Simulation summary

According to PBEsol, orthorhombic Al6 Ta2 W3 (Amm2) (remark: doubtful: the cell and its end members may not have kept one structure) has a ΔH_mix relative to Ta₅Al₆ (Cmmm) and W₅Al₆ (Cmmm) of -4.246 meV per atom.